{"formula": "K2CdO2", "sg": "Pbcn", "xc": "r²SCAN+D3(BJ)-ATM", "calculated direct band gap [eV]": 1.916}